Compound  Space group  Case  Method  Remark  Result
CoNi<sub>2</sub>CuAl<sub>4</sub>  P4mm, no. 99  neutral Co-on-Ni antisite (site 1 of 2), 32-atom supercell, referenced to the pure elements  PET-OMat-S (machine-learned potential)  -  E<sub>form</sub> 0.16 eV
MgNb<sub>2</sub>Rh<sub>3</sub>  P4/mmm, no. 123  -  r2SCAN meta-GGA  -  electronic density of states near the Fermi level (within about 0.2 eV) 0.839 states/eV per atom
ordered Mg<sub>0.5</sub>Zn<sub>0.5</sub>Se<sub>0.5</sub>Te<sub>0.5</sub>  R3m, no. 160  substitutional P impurity at the Se site, 1 in every 16 substituted  PBEsol+D3(BJ)  doubtful: it includes the strain energy of another functional's geometry  substitutional energy 2.50 eV
calcite-type InBO<sub>3</sub>  -  -  r2SCAN meta-GGA  -  CBM effective mass 0.44 m_e
CrSeI  P2<sub>1</sub>/m, no. 11  ultrathin sheet, 2L  HSE06 hybrid DFT  -  CBM effective mass 0.44 m_e
SrCr<sub>2</sub>P<sub>2</sub>  I4/mmm, no. 139  substitutional Zr impurity at the Sr site, 1 in every 5 substituted  r2SCAN meta-GGA  -  electronic density of states near the Fermi level (within about 0.4 eV) 0.586 states/eV per atom; total spin moment m<sub>s</sub> of the cell 0.000 μ_B; largest single-site spin moment (m<sub>max</sub>) 2.956 μ_B
Al<sub>2</sub>BAs<sub>3</sub>  Imm2, no. 44  -  r2SCAN meta-GGA  -  computed band gap 1.08 eV
PrY3Cu8P8  I4mm  -  r2SCAN meta-GGA  -  magnetic moment 0.12 μB per atom
Fr<sub>4</sub>CuBr<sub>3</sub>  Cmmm, no. 65  -  PET-MAD-S 1.6 (machine-learned potential)  -  K<sub>0</sub> 11 GPa
rock salt InP  Fm-3m, no. 225  substitutional W impurity at the In site, 1 in every 16 substituted  r2SCAN meta-GGA  -  substitutional energy 0.71 eV
GeBi2Te4  R-3m  Ta substituting for Ge, 1 in 4  r²SCAN+rVV10  -  substitutional energy 1.12 eV
ordered ScTa<sub>0.5</sub>Nb<sub>0.5</sub>Ge  P-4m2, no. 115  (001) face, slab thickness = 22.1 Å  v2-sregTM  -  electronic density of states near the Fermi level (within about 0.2 eV) 0.871 states/eV per atom
Pt<sub>5</sub>Ag  Cmmm, no. 65  -  r2SCAN meta-GGA  -  electronic density of states near the Fermi level (within about 0.2 eV) 1.023 states/eV per atom
CoNiAs  Pnma, no. 62  neutral Ni-on-As antisite, supercell size: 24 atoms  v2-sregTM  -  electronic density of states near the Fermi level (within about 0.4 eV) 0.710 states/eV per atom; spin polarization P close to the Fermi level -27.25 %; total spin moment m<sub>s</sub> of the cell 4.512 μ_B; largest single-site spin moment (m<sub>max</sub>) 0.921 μ_B
ordered Hf<sub>0.5</sub>Ti<sub>0.5</sub>S<sub>2</sub>  Imma, no. 74  -  DFT-LDA  -  volume per atom 19.5 A^3/atom
RbMgSbBr<sub>6</sub>  P312, no. 149  -  GGA-PBEsol  -  computed smallest valence-to-conduction band gap at the same k-point 3.021 eV
Ca2Y3S6  C2/m  neutral Xe interstitial, 33-atom cell  HSE06 hybrid DFT  -  electronic density of states near the Fermi level (within about 0.4 eV) 0.205 states/eV per atom
HfTa<sub>2</sub>AlC<sub>2</sub>  P6<sub>3</sub>/mmc, no. 194  substitutional Ti impurity at the Hf site, Ti doping level: 25%  DFT-LDA  -  electronic density of states near the Fermi level (within about 0.4 eV) 0.280 states/eV per atom
BaScAuS<sub>3</sub>  P2<sub>1</sub>/m, no. 11  (010) face, slab thickness = 7.8 Å  r2SCAN meta-GGA  -  surface energy γ 0.40 J/m2
Nb<sub>3</sub>V<sub>3</sub>Pt<sub>2</sub>  R32, no. 155  (10-10) face, slab thickness = 6.1 Å  HSE06 hybrid DFT  -  electronic density of states near the Fermi level (within about 0.2 eV) 0.719 states/eV per atom
Be<sub>3</sub>Zn<sub>2</sub>CdSe<sub>3</sub>Te<sub>3</sub>  P31m, no. 157  -  GGA-PBEsol  -  volume per atom 23.1 A^3/atom
CdHgZnS<sub>3</sub>  Pmm2, no. 25  substitutional In impurity at the Zn site (site 2 of 2), 1 in every 4 substituted  AM05  doubtful: it includes the strain energy of another functional's geometry  substitutional energy 0.98 eV
W<sub>3</sub>VS<sub>5</sub>Se<sub>3</sub>  Pm, no. 6  -  GFN1-xTB (tight binding)  doubtful: it relaxed to a cell whose proportions differ from the given one's by over 8%  electronic density of states near the Fermi level (within about 0.4 eV) 0.437 states/eV per atom
CuGaOS  P2<sub>1</sub>/c, no. 14  (001) face, slab thickness = 14.7 Å  r²SCAN+SOC  doubtful: it includes the strain energy of another functional's geometry  surface energy γ 0.69 J/m2
Zr<sub>5</sub>Se<sub>3</sub>S  Cm, no. 8  -  MACE-MPA-0 (machine-learned potential)  -  volume per atom 22.0 A^3/atom
Sc<sub>2</sub>SiSe  Cmcm, no. 63  (110) face, slab thickness = 7.6 Å  HSE06 hybrid DFT  -  electronic density of states near the Fermi level (within about 0.2 eV) 0.587 states/eV per atom
inverse perovskite Yb<sub>3</sub>SnO  -  substitutional Bi impurity at the Sn site, 1 in every 8 substituted  HSE06 hybrid DFT  doubtful  electronic density of states near the Fermi level (within about 0.4 eV) 0.069 states/eV per atom
ordered Cd<sub>0.8</sub>Zn<sub>0.2</sub>Se<sub>0.2</sub>Te<sub>0.8</sub>  Cm, no. 8  (010) face, slab thickness = 6.7 Å  r2SCAN meta-GGA  -  VBM depth below vacuum 5.57 eV
NbV<sub>7</sub>Pd  Imm2, no. 44  -  WC  -  electronic density of states near the Fermi level (within about 0.4 eV) 1.096 states/eV per atom
TaTiMoAl<sub>8</sub>Ni  P3m1, no. 156  -  EAM (force field)  doubtful: it relaxed to a cell whose proportions differ from the given one's by over 8%  second-order elastic constant C<sub>44</sub> 29.16 GPa; maximum zone-centre vibrational frequency of the computational cell 425.6 cm⁻¹; mixing energy relative to Ta<sub>2</sub>MoAl<sub>8</sub>Ni and Ti<sub>2</sub>MoAl<sub>8</sub>Ni in the P3m1 structure 19.90 meV atom⁻¹; Poisson's ratio (Voigt–Reuss–Hill average) 0.363; polycrystalline longitudinal elastic wave velocity v<sub>l</sub> 5.221 km s⁻¹; aggregate shear-wave velocity V<sub>S</sub> 2.422 km s⁻¹
CoAgCu3  I4mm  -  PBEsol+DMFT  -  highest long-lived on-site d-electron moment in the paramagnetic (PM) phase 1.401 μ_B; largest instantaneous d-shell magnetic moment 1.757 μ_B
BiSbWO<sub>6</sub>  Cm, no. 8  -  r2SCAN meta-GGA  doubtful: it includes the strain energy of another functional's geometry  mixing energy relative to Bi<sub>2</sub>WO<sub>6</sub> and Sb<sub>2</sub>WO<sub>6</sub> in the C2/m structure 6.024 meV atom⁻¹